- dissociation of adsorbed cyclo[CH(SiCl2)CHCHCHCH] into adsorbed Cp and SiCl2 on the Ni-terminated (100) surface of δ-Ni2Si (lattice parameters b < a < c): r2SCAN+rVV10//rev-vdW-DF2 (remark: not checked against measurements) reaction energy with each species adsorbed separately 0.26 eV
- N adsorbed on clean Al(110), coverage 2.2 nm⁻², removal of one surface atom as Al(g), A = 0.90 nm² per surface cell: r2SCAN+rVV10 (remark: not checked against measurements; a rebuilt layer, which a real surface needn't reach; an upper bound) minimum removal energy over the sites sampled, any ligands coming from the surface 3.89 eV
- amorphous SiO2 with 4.1 OH/nm², Mo(C6H6)2 adsorbed on a full inhibitor layer of acetic acid (bound by AcOH + OH* → C2H3O2* + H2O; 3.4 per nm²), slab cell with a surface area of 1.45 nm²: transition-state theory on HSE06-D3(BJ)//r2SCAN+rVV10 (remark: not checked against measurements; a structure isn't fully relaxed; one patch of a glass that a learned potential made; the slab has a lower form; with estimated vibrations) Arrhenius parameter E_a of molecular desorption at 250 °C 0.63 eV, log10[k_des,mol (s⁻¹)] at 150 °C 8.9, log10[k_des,mol (s⁻¹)] at 250 °C 10.3, log10[k_des,mol (s⁻¹)] at 350 °C 11.3
- reaction BC* → B* + C* on Al/Sc-terminated Al3Sc(111): harmonic transition-state theory on optB88-vdW//rev-vdW-DF2 (remark: the same calculation in rev-vdW-DF2 missed its lab check on barriers; the surface itself rearranges; an adsorbed atom has sunk below the surface) 300 °C reverse rate constant per site at unit coverages, log10(k/s⁻¹) 6.1